First-principles data

When the gas-phase reaction AuCl(thf) → AuCl + THF (thf: tetrahydrofuran) is calculated with ωB97M(2)//PBE0-D3(BJ) (remark: this method missed its lab check), the bond dissociation enthalpy at 298 K is 145.0 kJ/mol.
When electron-attachment-induced NCO loss from gas-phase SiF$_{3}$(NCO) giving SiF$_{3}$⁻ is calculated with B2GP-PLYP-D3(BJ)//ωB97X-D3(BJ) (remark: not checked against measurements), the thermochemical threshold energy at 0 K is 3.24 eV.